Simulation summary

| crystal | space group | system | method | remark | result |
|---|---|---|---|---|---|
| gas-phase dissociative ionization e⁻ + AlMePh → AlPh + CH3⁺ + 2 e⁻ | - | - | ωB97M-V//ωB97X-D3(BJ) | not checked against measurements | thermochemical threshold energy at 0 K 11.51 eV |
| cubic TaC (tantalum carbide) | Fm-3m | Cu solute, rich limits from the elemental reference phases or the onset of spontaneous vacancy formation, neglecting secondary compound phases | r2SCAN meta-GGA | not checked against measurements | equilibrium activation energy of diffusion as an interstitial, from its most stable site (Ta-rich) 5.95 eV; equilibrium activation energy of diffusion as an interstitial, from its most stable site (C-rich) 6.27 eV |
| rutile (titanium dioxide) | - | F_O defect, charge 0, spin 1/2, about Cs symmetry, nucleus: Ti with 5 O at 1.98 to 2.04 Å and 1 F at 2.08 Å, with the most spin | r2SCAN on HSE06 geometries | not checked against measurements | quadrupole coupling eQVzz/h of ⁴⁷Ti 8.34 MHz |
| (0001) face of hexagonal-phase La2O3 after hydroxylation, with OH at an areal density of 10.0 nm⁻² | - | S atom (in CH3O3S; bonded to 3 O and C) of the adsorbed product of the step OH* + MeSO3H → O3SMe* + H2O, adsorbate coverage of 0.83 per nm² | r2SCAN ΔSCF on r2SCAN+rVV10 geometries | not checked against measurements; one of several forms of this termination; the surface is metastable, as it has a lower form; the product may have lower forms | initial-state part of the S 2p3/2 shift (relative to S bonded to 3 O and C in gaseous MeSO3H) -0.91 eV |